* monoclinic ordered Hg0.4Zn0.6Se in Cm, neutral Zn on the Hg site (ZnHg) (site 2 of 2), 30 atoms per supercell, pure elements as reference: SG4 (remark: doubtful: it includes the strain energy of another functional's geometry) defect formation energy -0.87 eV
* (100)-oriented tetragonal Hf1 Si1 Ta1 surface in P4/nmm, 9.5 Å thick: r²SCAN density of states within about 0.2 eV of the Fermi level 0.774 states/eV per atom
* (110)-oriented tetragonal Sn1 Ti2 V1 surface in P4/mmm, 9.3 Å thick: GGA-PBEsol density of states within about 0.2 eV of the Fermi level 1.381 states/eV per atom
* Ba2ZrSnO6 in Fm-3m, As substituting for O, 1 in 24: SevenNet-l3i5 (machine-learned potential) substitution energy 7.17 eV
* Zr6CrN7 in R-3m, neutral Zr vacancy (site 2 of 3), 42-atom cell: HSE12s largest spin moment on one atom 2.614 μB
* Hf3Ti2S10, P substituting for S (site 3 of 5) in a sheet, 1 in 20: HSE calculated gap between filled and empty levels 0.000 eV
* (110)-oriented orthorhombic Ca1 Cu1 O2 surface in Cmmm, 18.9 Å thick: r²SCAN+D3(BJ)-ATM work function 5.81 eV
* Li2PdI6 in P-31m: HSE06+D3 calculated smallest direct gap 1.527 eV
* Sc2O in P-3m1, (11-20) surface, 8.0 Å film: DFT-LDA (remark: doubtful: it includes the strain energy of another functional's geometry) surface energy 1.63 J/m²
* tetragonal H5 Mg1 Rb3 in I4/mcm, Au substituting for Mg (AuMg), 1 of 4 replaced: DD-r²SCANH (remark: doubtful) calculated widest gap near the Fermi level 2.554 eV
* La2W2O9 in P-1: r²SCAN50 calculated widest gap near the Fermi level 7.682 eV, calculated gap between filled and empty levels 7.682 eV
* In3AlN3P in P3m1: MS-PBEl density of states within about 0.2 eV of the Fermi level 0.094 states/eV per atom
* AgMnTiS4 in Imma, Pb substituting for Ag, 1 in 4: PBEsol+DMFT largest lasting moment of a d shell in the paramagnet 3.973 μB, largest instantaneous moment of a d shell 4.090 μB
* monoclinic Al2 In4 N4 P1 Sb1 in Cm: rSCAN (remark: doubtful: it includes the strain energy of another functional's geometry) energy of formation -0.31 eV per atom
* rhombohedral Li1 Lu1 S2 in R-3m: HSE12s calculated widest gap near the Fermi level 3.032 eV, calculated gap between filled and empty levels 3.032 eV
* monoclinic Ag1 Cu7 in P2/m, Cd substituting for Cu (CdCu) (site 5 of 5), 1 of 28 replaced: BEEF-vdW (remark: doubtful: it includes the strain energy of another functional's geometry) substitution energy 0.24 eV